{"formula": "Ag2GeHgS2Te2", "sg": "C2, monoclinic", "xc": "r2SCAN", "energy of mixing from Ag2HgGeTe4 and Ag2HgGeS4 in the I-4 structure [meV/atom]": 26.64}